Calculations on a dilute Co impurity in cubic Ba2Ir3O9 (I23, cubic) with r2SCAN (remark: it replaces Ir) yield a solution energy E_sol at solute saturation of 0.99 eV and a change in volume on solute incorporation of -4.7 Å³ per solute atom.